Calculated properties

Within r²SCAN, Fe2SiO6 in P312 (element: Fe) is found to have a span of ⁵⁷Fe chemical isomer shifts among the iron sites of 0.80 mm/s and an iron-57 quadrupolar splitting (QS) of 0.35 mm/s.